First-principles data

r2SCAN shifted to the HSE06 gap gives KTP-type silver titanyl phosphate an absorption threshold for vertical transitions at α = 1 μm⁻¹ of 4.22 eV, a calculated absorption edge offset above Eg of 0.06 eV, an absorption threshold for vertical transitions at α = 10 μm⁻¹ of 4.31 eV, a direct-transition absorption coefficient α(589 nm) of 0.00 per μm and an ideal solar cell efficiency η (thickness L = 0.5 μm, direct absorption) of 0.0 %.
r2SCAN+U shifted to the HSE06 gap predicts that LiMnPaO5 (space group C2/c, no. 15) has an absorption threshold for vertical transitions at α = 1 μm⁻¹ of 3.64 eV, a calculated absorption edge offset above Eg of 0.36 eV, an absorption threshold for vertical transitions at α = 10 μm⁻¹ of 4.01 eV, a direct-transition absorption coefficient α(589 nm) of 0.00 per μm and an ideal solar cell efficiency η (thickness L = 0.5 μm, direct absorption) of 0.8 %.
r2SCAN+rVV10 shifted to the HSE06 gap predicts that Cs2ThI2Br4 (space group I4/mmm, no. 139) has an absorption threshold for vertical transitions at α = 1 μm⁻¹ of 4.67 eV, a calculated absorption edge offset above Eg of 0.19 eV, an absorption threshold for vertical transitions at α = 10 μm⁻¹ of 4.81 eV, a direct-transition absorption coefficient α(589 nm) of 0.00 per μm and an ideal solar cell efficiency η (thickness L = 0.5 μm, direct absorption) of 0.0 %.
r2SCAN shifted to the HSE06 gap predicts that GdNbO4 (space group C2/c) has an absorption threshold for vertical transitions at α = 1 μm⁻¹ of 5.38 eV, a calculated absorption edge offset above Eg of 0.13 eV, an absorption threshold for vertical transitions at α = 10 μm⁻¹ of 5.66 eV, a direct-transition absorption coefficient α(589 nm) of 0.00 per μm and an ideal solar cell efficiency η (thickness L = 0.5 μm, direct absorption) of 0.0 %.
r2SCAN+rVV10 shifted to the HSE06 gap gives C8H14ClNO (space group P21, no. 4) an absorption threshold for vertical transitions at α = 1 μm⁻¹ of 5.06 eV, a calculated absorption edge offset above Eg of 0.00 eV, an absorption threshold for vertical transitions at α = 10 μm⁻¹ of 5.12 eV, a direct-transition absorption coefficient α(589 nm) of 0.00 per μm and an ideal solar cell efficiency η (thickness L = 0.5 μm, direct absorption) of 0.0 %.
r2SCAN shifted to the HSE06 gap gives NaAg2AlF6 (space group R-3, no. 148) an absorption threshold for vertical transitions at α = 1 μm⁻¹ of 5.09 eV, a calculated absorption edge offset above Eg of 0.63 eV, an absorption threshold for vertical transitions at α = 10 μm⁻¹ of 7.34 eV, a direct-transition absorption coefficient α(589 nm) of 0.00 per μm and an ideal solar cell efficiency η (thickness L = 0.5 μm, direct absorption) of 0.0 %.
r2SCAN shifted to the HSE06 gap + spin-orbit coupling predicts that La3O4At (space group P4/mmm, no. 123) has an absorption threshold for vertical transitions at α = 1 μm⁻¹ of 3.55 eV, a calculated absorption edge offset above Eg of 0.26 eV, an absorption threshold for vertical transitions at α = 10 μm⁻¹ of 4.54 eV, a direct-transition absorption coefficient α(589 nm) of 0.00 per μm and an ideal solar cell efficiency η (thickness L = 0.5 μm, direct absorption) of 1.0 %.
r2SCAN shifted to the HSE06 gap gives AcScNpO6 (space group P-31c) an absorption threshold for vertical transitions at α = 1 μm⁻¹ of 3.92 eV, a calculated absorption edge offset above Eg of 0.06 eV, an absorption threshold for vertical transitions at α = 10 μm⁻¹ of 4.87 eV, a direct-transition absorption coefficient α(589 nm) of 0.00 per μm and an ideal solar cell efficiency η (thickness L = 0.5 μm, direct absorption) of 0.1 %.
r2SCAN shifted to the HSE06 gap predicts that Wadsley–Roth Nb9VO25 has an absorption threshold for vertical transitions at α = 1 μm⁻¹ of 4.11 eV, a calculated absorption edge offset above Eg of 0.60 eV, an absorption threshold for vertical transitions at α = 10 μm⁻¹ of 4.36 eV, a direct-transition absorption coefficient α(589 nm) of 0.00 per μm and an ideal solar cell efficiency η (thickness L = 0.5 μm, direct absorption) of 0.1 %.
r2SCAN+rVV10 shifted to the HSE06 gap predicts that C7H5NO4 (space group P-1, no. 2) has an absorption threshold for vertical transitions at α = 1 μm⁻¹ of 4.03 eV, a calculated absorption edge offset above Eg of 0.22 eV, an absorption threshold for vertical transitions at α = 10 μm⁻¹ of 4.05 eV, a direct-transition absorption coefficient α(589 nm) of 0.00 per μm and an ideal solar cell efficiency η (thickness L = 0.5 μm, direct absorption) of 0.0 %.
r2SCAN shifted to the HSE06 gap predicts that bismuth scandate (space group Pcca, no. 54) has an absorption threshold for vertical transitions at α = 1 μm⁻¹ of 4.30 eV, a calculated absorption edge offset above Eg of 0.87 eV, an absorption threshold for vertical transitions at α = 10 μm⁻¹ of 4.69 eV, a direct-transition absorption coefficient α(589 nm) of 0.00 per μm and an ideal solar cell efficiency η (thickness L = 0.5 μm, direct absorption) of 0.1 %.
r2SCAN+rVV10 shifted to the HSE06 gap gives C15H13ClN4O (space group P-1, no. 2) an absorption threshold for vertical transitions at α = 1 μm⁻¹ of 4.28 eV, a calculated absorption edge offset above Eg of 0.04 eV, an absorption threshold for vertical transitions at α = 10 μm⁻¹ of 4.28 eV, a direct-transition absorption coefficient α(589 nm) of 0.00 per μm and an ideal solar cell efficiency η (thickness L = 0.5 μm, direct absorption) of 0.0 %.
r2SCAN+U shifted to the HSE06 gap predicts that NaAgMn2Cl6 (space group R3) has an absorption threshold for vertical transitions at α = 1 μm⁻¹ of 5.19 eV, a calculated absorption edge offset above Eg of 0.43 eV, an absorption threshold for vertical transitions at α = 10 μm⁻¹ of 5.49 eV, a direct-transition absorption coefficient α(589 nm) of 0.00 per μm and an ideal solar cell efficiency η (thickness L = 0.5 μm, direct absorption) of 0.0 %.
r2SCAN+rVV10 shifted to the HSE06 gap gives RbPbNbS4 (space group P21/m, no. 11) an absorption threshold for vertical transitions at α = 1 μm⁻¹ of 3.12 eV, a calculated absorption edge offset above Eg of 0.18 eV, an absorption threshold for vertical transitions at α = 10 μm⁻¹ of 3.26 eV, a direct-transition absorption coefficient α(589 nm) of 0.00 per μm and an ideal solar cell efficiency η (thickness L = 0.5 μm, direct absorption) of 3.0 %.
r2SCAN shifted to the HSE06 gap predicts that K3ScMo3O12 (space group Pca21, no. 29) has an absorption threshold for vertical transitions at α = 1 μm⁻¹ of 5.59 eV, a calculated absorption edge offset above Eg of 0.03 eV, an absorption threshold for vertical transitions at α = 10 μm⁻¹ of 5.74 eV, a direct-transition absorption coefficient α(589 nm) of 0.00 per μm and an ideal solar cell efficiency η (thickness L = 0.5 μm, direct absorption) of 0.0 %.
r2SCAN shifted to the HSE06 gap + spin-orbit coupling gives Rb3Ca2I2Cl5 (space group I4/mmm, no. 139) an absorption threshold for vertical transitions at α = 1 μm⁻¹ of 5.14 eV, a calculated absorption edge offset above Eg of 0.17 eV, an absorption threshold for vertical transitions at α = 10 μm⁻¹ of 5.76 eV, a direct-transition absorption coefficient α(589 nm) of 0.00 per μm and an ideal solar cell efficiency η (thickness L = 0.5 μm, direct absorption) of 0.0 %.